Simulation summary

PBEsol predicts that Cs₂RhF₅ (No. 123) has a bulk modulus of 25 GPa. PBEsol gives Nb₃TiCN₂ (No. 44) a bulk modulus of 270 GPa. PET-OMat-S (machine-learned potential) gives GaAl₅N₃P₃ (No. 156) a bulk modulus of 111 GPa. PET-OMAD-S (machine-learned potential) predicts that NiAs-type BaO has a bulk modulus of 71 GPa. Measurements on BaO (Fm-3m) find a bulk modulus of 74.06 GPa (298 K, isothermal).